Simulation summary

## InGa4N5 [Imm2], neutral H interstitial, 30-atom cell, from the pure elements
DFT-HSE06 results
remark: doubtful: it includes the strain energy of another functional's geometry
defect formation enthalpy ΔHf: 2.59 eV

## S6 Ti1 Zr2 [P3̄m1], Cuᵢ⁰, 36-atom cell, from the pure elements
DFT-r2SCAN results
remark: doubtful: it includes the strain energy of another functional's geometry
defect formation enthalpy ΔHf: 0.12 eV

## Hf8C3N3S2 [P-3m1], neutral C vacancy (site 2 of 2), 48-atom cell, from the pure elements
PET-OMAD-S (machine-learned potential) results
defect formation enthalpy ΔHf: 2.15 eV

## Al1 Au3 Sr2 Zn4 [P4̄m2], v_Sr⁰, 30-atom cell, from the pure elements
PET-MAD-S 1.6 (machine-learned potential) results
defect formation enthalpy ΔHf: 3.17 eV